Simulation summary

[LDA] Mg2AgAlSe4 [I-42m]: formation energy per atom = -0.88 eV per atom